First-principles data

At the r2SCAN+rVV10 shifted to the HSE06 gap level, trigonal Cs$_{3}$KCd$_{2}$Cl$_{8}$ [P$\bar{3}$m1] shows a refractive index at long wavelengths of 1.62, an electronic permittivity of 2.63, a refractive index at 589 nm of 1.64, a birefringence at long wavelengths of 0.046, a birefringence at 589 nm of 0.050 and a Abbe number of 43.

According to r2SCAN meta-GGA, orthorhombic Ag$_{2}$PS$_{3}$ [P2$_{1}$2$_{1}$2$_{1}$] has a nearest neighbours (P–S) of 2.01 Å and a nearest neighbours (Ag–S) of 2.52 Å.

According to HSE06 hybrid DFT, Be4WO7 [F-43m] has a computed least direct gap of 4.15 eV, a computed band gap with spin-orbit coupling of 4.01 eV and a computed least direct gap with spin-orbit coupling of 4.01 eV.

At the r2SCAN meta-GGA level, IrGa [P213] shows a permittivity at 633 nm (ε1) of 4.1 and a permittivity at 633 nm (ε2) of 21.

According to r2SCAN meta-GGA, orthorhombic Hf$_{2}$ZrFeCu$_{2}$Al$_{3}$ [Amm2] (remark: metallic, and in good metals electrons carry most of the heat) has a bulk over shear modulus of 2.02, a longitudinal sound speed of 5.20 km/s, a transverse sound speed of 2.84 km/s, a mean sound speed of 3.17 km/s, a Debye temperature of 373 K and a minimum lattice thermal conductivity of 0.95 W/(m K).

According to r2SCAN+rVV10, monoclinic C$_{12}$H$_{13}$N$_{3}$O$_{4}$ [Cc] has an elastic constant (C44) of 9.3 GPa, an elastic constant (C55) of 1.3 GPa, an elastic constant (C66) of 3.4 GPa, an elastic constant (C15) of 0.9 GPa, an elastic constant (C25) of -0.3 GPa and an elastic constant (C35) of 0.5 GPa.

At the r2SCAN meta-GGA level, AgTaO2F2 [P21/m] shows a mean Bader charge (Ag) of 0.77 e, a mean Bader charge (Ta) of 3.05 e, a mean Bader charge (O) of -1.19 e and a mean Bader charge (F) of -0.72 e.

According to r2SCAN meta-GGA, orthorhombic BaBe$_{2}$Si$_{2}$O$_{7}$ [Pmn2$_{1}$] has a shear modulus of 70.1 GPa, a Young's modulus of 168 GPa, a Poisson ratio of 0.20, a density of 4.01 g/cm³, a hydrostatic bulk modulus of 92.7 GPa and a universal anisotropy index of 0.05. Measurements on BaBe2Si2O7 (barylite, Pna21) find a density of 4.038 g/cm³ (calculated from X-ray cell).

According to r2SCAN meta-GGA, Al2GeS4 [Cccm] has a mean electron mass of 0.77 electron masses.

According to r2SCAN meta-GGA, tetragonal Ti$_{4}$MnCo [P4/mmm] has a wavelength (dip in reflectance) of 400 nm and a reflectance (dip in reflectance) of 48 %.

At the r2SCAN meta-GGA level, orthorhombic Sc$_{3}$Bi$_{2}$Se [Fddd] shows a mean Bader basin volume (Sc) of 12.5 Å³, a mean Bader basin volume (Bi) of 39.6 Å³ and a mean Bader basin volume (Se) of 32.2 Å³.

At the r2SCAN+rVV10 level, monoclinic Tl$_{2}$HfI$_{4}$Br$_{2}$ [C2/m] shows an energy above hull of 13 meV/atom, a cohesive energy of 3.30 eV/atom, a density of 6.36 g/cm³ and a formation energy with spin-orbit coupling of -1.013 eV/atom.

At the r2SCAN+rVV10 shifted to the HSE06 gap level, NiS6F2 [C2/m] shows a refractive index at long wavelengths of 2.26, an electronic permittivity of 5.12, a refractive index at 589 nm of 2.37, a birefringence at long wavelengths of 0.543, a birefringence at 589 nm of 0.612 and a Abbe number of 14.

At the r2SCAN+U level, monoclinic MnTeO$_{4}$ [P2/c] shows a gap slope with pressure of -13.8 meV/GPa, a computed gap slope with log volume of 1.87 eV, a computed least direct gap slope with log volume of 1.33 eV, a log moment slope with log volume of 0.10 and a hydrostatic bulk modulus of 136 GPa.

According to r2SCAN meta-GGA, orthorhombic Mn$_{6}$Rh$_{5}$Pt [Immm] has a states at the Fermi level per eV per atom of its element (Mn 3d) of 0.27, a states at the Fermi level per eV per atom of its element (Rh 4d) of 0.66 and a states at the Fermi level per eV per atom of its element (Pt 5d) of 0.26.

According to r2SCAN meta-GGA, monoclinic Ti$_{3}$NiPd$_{3}$As$_{4}$ [Pm] has a mean Bader charge (Ti) of 1.47 e, a mean Bader charge (Ni) of -0.12 e, a mean Bader charge (Pd) of -0.40 e and a mean Bader charge (As) of -0.77 e.